- trigonal RbInVBr₆ (No. 163): r²SCAN+U+rVV10 separation of the two highest valence bands in the VBM spin channel 0.00 eV
- orthorhombic Bi₂PaMoO₈ (No. 65): DFT-r2SCAN separation of the two highest valence bands in the VBM spin channel 0.95 eV